Simulation summary

At the PBEsol+DMFT level, a neutral Fe-on-Ta antisite defect in TaMoFe4 (F-43m) (cell size N_atoms = 24) shows a largest paramagnetic-state d-shell local moment at long times of 1.128 Bohr magnetons and a max. instantaneous d moment of 2.119 Bohr magnetons.
According to PBEsol+DMFT, LiMnPO4 (Cmcm) (remark: not the ground state) has a largest paramagnetic-state d-shell local moment at long times of 4.858 Bohr magnetons and a max. instantaneous d moment of 4.872 Bohr magnetons.
At the PBEsol+DMFT level, a (110)-oriented surface of Mg13Mn (C2/m) (14.2-Å-thick slab) (remark: not the ground state) shows a largest paramagnetic-state d-shell local moment at long times of 3.100 Bohr magnetons and a max. instantaneous d moment of 3.273 Bohr magnetons.
According to PBEsol+DMFT, FeNi2S4 (I4_1/amd) has a largest paramagnetic-state d-shell local moment at long times of 0.465 Bohr magnetons and a max. instantaneous d moment of 1.909 Bohr magnetons.
According to PBEsol+DMFT, MgMnF4 (P21/c) has a largest paramagnetic-state d-shell local moment at long times of 4.921 Bohr magnetons and a max. instantaneous d moment of 4.929 Bohr magnetons.
According to PBEsol+DMFT, a neutral vacancy on the Al sublattice (next to 6 Al, 4 Ti and 2 Zr) in ZrTi2Al5 (C2/m) (cell size N_atoms = 32) has a largest paramagnetic-state d-shell local moment at long times of 0.350 Bohr magnetons and a max. instantaneous d moment of 1.681 Bohr magnetons.
At the PBEsol+DMFT level, a neutral Hf vacancy in HfRhNi2 (P4/mmm) (32-atom cell) shows a largest paramagnetic-state d-shell local moment at long times of 0.236 Bohr magnetons and a max. instantaneous d moment of 1.201 Bohr magnetons.
According to PBEsol+DMFT, La2Cu2O5 (Pbam) has a largest paramagnetic-state d-shell local moment at long times of 0.778 Bohr magnetons and a max. instantaneous d moment of 0.920 Bohr magnetons.
According to PBEsol+DMFT, Ti substituting for Cu in CuBS2 (I-42d) (1 in 10) has a largest paramagnetic-state d-shell local moment at long times of 2.474 Bohr magnetons and a max. instantaneous d moment of 2.665 Bohr magnetons.
At the PBEsol+DMFT level, Mg3RhAg2 (P4/mmm) shows a largest paramagnetic-state d-shell local moment at long times of 0.030 Bohr magnetons, a max. instantaneous d moment of 0.943 Bohr magnetons and a QP mass enhancement of 1.028.
According to PBEsol+DMFT, RhPtGe (F-43m) has a largest paramagnetic-state d-shell local moment at long times of 0.033 Bohr magnetons, a max. instantaneous d moment of 1.175 Bohr magnetons and a QP mass enhancement of 1.077.
At the PBEsol+DMFT level, W-site Mn in ZrWCoSi2 (I-4m2) (1 out of 5) shows a largest paramagnetic-state d-shell local moment at long times of 2.044 Bohr magnetons and a max. instantaneous d moment of 2.564 Bohr magnetons.